Computed values

GGA-PBEsol run on (110)-oriented tetragonal Ti₅Ru₄Al surface in No. 123, 6.5 Å thick layer finished: work function = 4.6 eV
HSE run on (010)-oriented orthorhombic LaRh₆In₅ surface in No. 65, 20.4 Å thick layer finished: work function = 4.5 eV
rev-vdW-DF2 run on monoclinic Hf₂S₃Te in No. 6, two-dimensional (2D) nanosheet, thickness of 2 layers (remark: doubtful) finished: work function = 5.1 eV
SCAN+rVV10 run on (100)-oriented orthorhombic LaAuGaAl₂ surface in No. 44, 6.5 Å thick layer finished: work function = 4.0 eV
rVV10 run on Ta₄Mo, (001) surface slab, roughly 8 Å in thickness, corresponding to a {100} face of the cubic parent finished: work function = 4.4 eV
HISS run on Au₈Sb, (110) surface slab, approximately 13 Å thick finished: work function = 4.9 eV
HSE run on (110)-oriented Heusler TaCo₂Ga surface, 8.3 Å thick layer (remark: doubtful) finished: work function = 4.7 eV
r²SCAN run on YAuCuSi₂, (100) surface slab, approximately 10 Å thick finished: work function = 4.2 eV
HISS run on TiTa2Nb2 in C2/m, (110) surface, 4.3 Å film finished: work function = 4.0 eV
r²SCAN run on (010)-oriented monoclinic SrZn₂Sn₂ surface in No. 11, 4.5 Å thick layer finished: work function = 3.6 eV
HSE run on (110)-oriented tetragonal Co₃Cu surface in No. 123, 7.0 Å thick layer (remark: doubtful: the cells may be in different spin or electronic states, so their differences needn't come from the stated change) finished: work function = 4.1 eV
r²SCAN+D3(BJ)-ATM run on Ag9Cu in C2/m, (110) surface, 11.2 Å film finished: work function = 4.1 eV